First-principles data

According to rev-vdW-DF2, the adsorption system BOC(CH3)(CHC(CH3)(O)) on platinum (111) has a smallest bond length between B of the adsorbate and Pt of the surface of 2.03 angstrom, a smallest bond length between C of the adsorbate and Pt of the surface of 2.12 angstrom, a smallest bond length between O of the adsorbate and Pt of the surface of 2.21 angstrom, a d(B–O) in the adsorbate of 1.36 angstrom, a max. O-C bond length (adsorbate) of 1.46 angstrom and a longest C–C bond in the adsorbed species of 1.52 angstrom.